First-principles data

## orthorhombic Sr$_3$AsBi (100) surface (Pmmn), 7.2 Å thick layer
HSE06 results
VBM depth below vacuum: 3.97 eV

## trigonal Y$_3$PdAuAgIn$_3$ (P3)
PBEsol results
D(E) averaged from about 0.4 eV below to about 0.4 eV above E$_F$: 0.453 states/eV per atom